First-principles data

triclinic BaB2ZrS3O3 (P1)
functional: HSE
calculated direct gap E_g,dir: 3.510 eV
Voigt–Reuss–Hill shear modulus: 27.63 GPa
modulus of elasticity (Hill average): 70.49 GPa
VRH Poisson's ratio: 0.276
polycrystalline longitudinal elastic wave velocity v_l: 4.940 km/s
transverse wave speed c_T in a polycrystalline solid: 2.750 km/s

orthorhombic Al2GaMgSr (Imm2)
functional: r²SCAN
dimensionless electron–phonon coupling λ_el-ph: 0.230
electron mean free path (EMFP) at 300 K: 17.27 nm

trigonal Nb2Li2Se3S (P3m1), uniaxial [11-20] strain of -1.5%
functional: PET-OMAD-S+D3(BJ) (machine-learned potential)
lowest optical phonon frequency at Γ (imaginary shown as negative): 55.86 cm-1

trigonal Cd2BaO3 (P-3m1)
functional: N12-SX
calculated bandgap energy: 2.17 eV